First-principles data

LaTaO4 in C2/c by r²SCAN, of the electrons alone, at long wavelengths -> optical birefringence 0.102, refractive index (RI) 2.076
CsCuO in P2_1/c, temperature: 300 by r²SCAN+U -> r2SCAN+U Boltzmann-transport lattice thermal conductivity κl along the highest-κ direction at 300 K 0.65 W/(m·K), average κL at 300 K without isotope scattering (r2SCAN+U, phonon BTE) 0.46 W/(m·K), four-phonon scattering fraction for heat-carrying modes at 300 K from the Boltzmann transport equation with r2SCAN+U 23.0 %, mean free path at which the normalized cumulative κph reaches 0.5 at 300 K in r²SCAN+U BTE calculations 3.2 nm, κph,a (300 K, r2SCAN+U BTE) 0.39 W/(m·K), κ_lat,b (300 K, BTE, r²SCAN+U) 0.65 W/(m·K)
L10 PtHg(101) slab by GGA-PBEsol -> specific surface energy 1.0 J m⁻²
CsInBr4 in Pnma by r²SCAN+rVV10 -> theoretical minimum direct band gap 3.48 eV